formula  space group  case  method  remark  result
(11-20)-oriented Ir1 Ru1 surface  P-6m2, hexagonal  thickness t = 6.8 Å  DFT (LDA)  doubtful: it includes the strain energy of another functional's geometry  surface energy 4.20 J/m²
IrRh4Al5  P4/m  Ga substituting for Al (next to 8 Rh), 1 in 15  DFT-PBEsol  -  substitution energy 0.78 eV
(110)-oriented N2 Sc1 Y1 surface  P4/mmm, tetragonal  thickness t = 14.2 Å  DFT-PBE  -  mean distance to the nearest neighbour 2.273 Å; distance between the film's outermost nuclei 11.94 Å; shortest distance between two atoms 2.142 Å
(11-20)-oriented As1 B1 Ga1 Sb1 surface  R3m, rhombohedral  thickness t = 5.8 Å  DFT-PBEsol  -  surface energy 0.87 J/m²